Simulation summary

## Au4Pd2InBi in P4/mmm
PET-MAD-S 1.6 (machine-learned potential) results
enthalpy of mixing ΔH_mix from the P4/mmm end members Au2PdIn and Au2PdBi: 13.06 meV/atom